First-principles data

Calculations on a Ga atom (bonded to 4 O at 1.82 to 1.93 Å) in amorphous 1:4:1 indium-gallium-zinc oxide (non-defective cell, melt-quench realization 6) with LAK on r2SCAN geometries (remark: such values missed their lab check; a learned potential made the glass; the sign means little, as η is near 1) yield a quadrupole interaction constant C_Q of the ⁷¹Ga nucleus of -19.7 MHz. Calculations on a Ga atom (with a share of the trapped electrons; neighbours O at 1.87, 1.91 and 1.93 Å; nearest metal In at 2.93 Å; 1.49 Å from the defect) at an O vacancy (charge 0; the missing O was bonded to 1 In and 2 Ga; nearest metals Ga at 1.5 Å, In at 2.1 Å, Ga at 2.1 Å, In at 3.0 Å and In at 3.5 Å) in amorphous In-Ga oxide (In:Ga = 2:1) with r2SCAN (remark: such values missed their lab check; a learned potential made the glass) yield a quadrupole interaction constant C_Q of the ⁷¹Ga nucleus of 19.4 MHz and an asymmetry parameter η of the electric field gradient tensor of 0.64. With r2SCAN, we obtain for a Ga atom (bonded to 4 O; to 5 O without the defect; 2.06 Å from the defect) at an O vacancy (charge 0; the missing O was bonded to 4 Ga; nearest metals Ga at 2.0 Å, Ga at 2.1 Å, Ga at 2.3 Å, Ga at 2.3 Å and Ga at 3.1 Å) in amorphous Ga2O3 (remark: such values missed their lab check; a learned potential made the glass; the sign means little, as η is near 1) a quadrupole interaction constant C_Q of the ⁷¹Ga nucleus of -20.5 MHz and an asymmetry parameter η of the electric field gradient tensor of 0.99. With r2SCAN with semicore states, we obtain for a Ga atom (bonded to 4 O at 1.84 to 1.89 Å) (the lower in coupling of 2 such) in amorphous Ga-Zn oxide (Ga:Zn = 2:1) (defect-free, quenched sample 5) (remark: such values missed their lab check; a learned potential made the glass) a quadrupole interaction constant C_Q of the ⁷¹Ga nucleus of -18.6 MHz. With HSE06 on r2SCAN geometries, we obtain for a Ga atom (bonded to 4 O and 1 H; to 4 O without the defect; 1.76 Å from the defect) at an O vacancy holding one H (charge +1; as H on metal; the missing O was bonded to 3 Ga; nearest metals Ga at 1.8 Å, Ga at 2.0 Å, Ga at 2.1 Å, Ga at 3.1 Å and Ga at 3.6 Å) in non-crystalline In-Ga oxide of metal composition In:Ga = 1:5 (remark: such values missed their lab check; a learned potential made the glass) a quadrupole interaction constant C_Q of the ⁷¹Ga nucleus of -21.1 MHz. Calculations on a Ga atom (bonded to 4 O; 3.24 Å from the defect) at an O vacancy (charge +2; the missing O was bonded to 1 In and 2 Ga; nearest metals Ga at 1.9 Å, Ga at 2.3 Å, In at 2.5 Å, In at 3.0 Å and Ga at 3.2 Å) in amorphous 2:3:1 indium-gallium-zinc oxide with r2SCAN (remark: such values missed their lab check; a learned potential made the glass) yield a quadrupole interaction constant C_Q of the ⁷¹Ga nucleus of 23.7 MHz and an asymmetry parameter η of the electric field gradient tensor of 0.45. Calculations on a Ga atom (bonded to 4 O at 1.81 to 1.88 Å) in amorphous In-Ga-Zn oxide (In:Ga:Zn = 3:2:1) (defect-free, quenched sample 3) with LAK on r2SCAN geometries (remark: such values missed their lab check; a learned potential made the glass; the sign means little, as η is near 1) yield a quadrupole interaction constant C_Q of the ⁷¹Ga nucleus of -12.2 MHz. Calculations on a Ga atom (bonded to 4 O; 3.80 Å from the defect) at an O vacancy holding two H (charge +2; as one H on metal and a hydroxyl; the missing O was bonded to 1 In and 2 Ga; nearest metals Ga at 1.9 Å, In at 2.2 Å, Ga at 2.5 Å, Ga at 2.8 Å and Ga at 3.6 Å) in non-crystalline In-Ga oxide of metal composition In:Ga = 1:2 with r2SCAN (remark: such values missed their lab check; a learned potential made the glass) yield a quadrupole interaction constant C_Q of the ⁷¹Ga nucleus of 20.5 MHz and an asymmetry parameter η of the electric field gradient tensor of 0.57. With HSE06 on r2SCAN geometries, we obtain for a Ga atom (bonded to 4 O; 3.71 Å from the defect) at an O vacancy (charge +2; the missing O was bonded to 2 Ga and 2 Zn; nearest metals Ga at 2.1 Å, Zn at 2.2 Å, Zn at 2.3 Å, Ga at 2.4 Å and In at 3.4 Å) in InGaZnO4 (amorphous, quench rate = 3 K/ps) (remark: such values missed their lab check; a learned potential made the glass) a quadrupole interaction constant C_Q of the ⁷¹Ga nucleus of 19.5 MHz. With LAK on r2SCAN geometries, we obtain for a Ga atom (bonded to 4 O; 3.50 Å from the defect) at an O vacancy (charge 0; the missing O was bonded to 2 Ga and 1 Zn; nearest metals Ga at 1.6 Å, Ga at 1.7 Å, Zn at 2.6 Å, Ga at 3.0 Å and Ga at 3.3 Å) in non-crystalline Ga-Zn oxide of metal composition Ga:Zn = 5:1 (remark: such values missed their lab check; a learned potential made the glass) a quadrupole interaction constant C_Q of the ⁷¹Ga nucleus of -7.6 MHz. With LAK on r2SCAN geometries, we obtain for a Ga atom (bonded to 4 O; 3.15 Å from the defect) at interstitial H (charge +1; as a hydroxyl; nearest metals Ga at 2.3 Å, Ga at 2.6 Å, In at 2.7 Å, Ga at 2.8 Å and In at 3.0 Å) in amorphous 1:2:1 indium-gallium-zinc oxide (remark: such values missed their lab check; a learned potential made the glass; the sign means little, as η is near 1) a quadrupole interaction constant C_Q of the ⁷¹Ga nucleus of -17.2 MHz. Calculations on a Ga atom (bonded to 4 O; 3.92 Å from the defect) at an O vacancy with one H 2.6 Å away (charge -1; as H on metal; the missing O was bonded to 4 Zn; the metals nearest to the vacant site are Zn at 1.5 Å, Zn at 1.6 Å, Zn at 1.8 Å, Zn at 2.1 Å and Zn at 3.5 Å) in non-crystalline Ga-Zn oxide of metal composition Ga:Zn = 1:2 with LAK on r2SCAN geometries (remark: such values missed their lab check; a learned potential made the glass; metals trap two of the electrons, and in HSE06 such forms are almost never as stable as charge +1; the sign means little, as η is near 1) yield a quadrupole interaction constant C_Q of the ⁷¹Ga nucleus of 13.0 MHz.